DFT results

HLE17 run on Sn₂TiWSe₈ (C2/m), biaxially strained by +0.5% in the (001) plane (remark: doubtful: the average over energy may be far from the value at the Fermi level itself, and can even change the other way) finished: DOS within ~0.4 eV of EF = 0.511 states/eV per atom
r²SCAN run on Sn₄Rh₅CoZr₄ (Pm) (remark: doubtful: the average over energy may be far from the value at the Fermi level itself, and can even change the other way) finished: DOS within ~0.4 eV of EF = 0.419 states/eV per atom
rev-vdW-DF2 run on Sn₃S₂Se₂Te₂ (P3m1), ordered P3m1 structure with 33% unlike-atom pairs finished: DOS within ~0.4 eV of EF = 0.362 states/eV per atom
r2SCAN+rVV10 run on ordered TiS₀.₅Se₁.₅ (Pmm2) (remark: doubtful: the average over energy may be far from the value at the Fermi level itself, and can even change the other way) finished: DOS within ~0.4 eV of EF = 0.405 states/eV per atom
r2SCAN+rVV10 run on SnTi₂MoS₈ (P3m1) finished: DOS within ~0.4 eV of EF = 0.264 states/eV per atom
HSE run on AlAuSc (P6̄2c), biaxially strained by +1.6% in the (101̄0) plane finished: DOS within ~0.4 eV of EF = 0.358 states/eV per atom, avg. in-plane stress (+ = tension) = 2.909 GPa
r2SCAN+SOC run on Bi₂SnHg (P4/mmm) finished: DOS within ~0.4 eV of EF = 0.472 states/eV per atom
HSEsol run on Cr6SnSi (P3) finished: DOS within ~0.4 eV of EF = 0.555 states/eV per atom